DFT results

Calculations on *CH3C(C)CHC(C)CH3 → *CH3C(C)CHC(C)CH2 + *H on Ru(0001) predosed with oxygen to 3.9 atoms nm⁻² (1.02 nm² cell) with optB88-vdW//rev-vdW-DF2 (remark: the same calculation in rev-vdW-DF2 missed its lab check on clean surfaces' barriers; the layer rearranges into a higher form than its reference, and a lower one may exist) yield an Ea from the adsorbed reactant of 1.14 eV, a reverse barrier height, Eb,rev, from products at infinite separation on the surface of 0.52 eV and a ΔΔE_TS (covered − clean, each vs. gas phase) of 0.76 eV. With optB88-vdW//rev-vdW-DF2, we obtain for the bond scission of adsorbed CH3C(CH)O that gives CH3C(C)O* and H* on molybdenum (321) (remark: the same calculation in rev-vdW-DF2 missed its lab check) an Ea from the adsorbed reactant of 0.43 eV. Calculations on the bond scission of adsorbed CHCHCHC that gives CCHCHC* and H* on rhodium (211) with RPBE//rev-vdW-DF2 yield an Ea from the adsorbed reactant of 0.65 eV.